Calculated properties

We ran HSE06 on interstitial O near the interface of orthorhombic Hf0.5Zr0.5O2(100) on amorphous SiO2 (1.2 Å into the amorphous SiO2 from interface 1, bonded to 1 O + 1 Si at charge +2, bonded to 1 Hf + 1 Si at charge -2) (remark: one site in one model; includes a wider rearrangement of the stack; the defect moves or rebonds away from this site; its depth differs with its charge; this method missed its lab check) and found that its trap energy above the o-Hf0.5Zr0.5O2 valence band maximum, +2/+1 transition is 0.66 eV, its (+2/+1) CTL below the CBM of orthorhombic Hf0.5Zr0.5O2 is 4.90 eV, its (+2/+1) charge transition level above the VBM of amorphous SiO2 is 1.20 eV, its trap level (+2/+1) below EC of a-SiO2 is 6.27 eV, its trap energy above the o-Hf0.5Zr0.5O2 valence band maximum, +1/0 transition is 1.79 eV and its (+1/0) CTL below the CBM of orthorhombic Hf0.5Zr0.5O2 is 3.78 eV.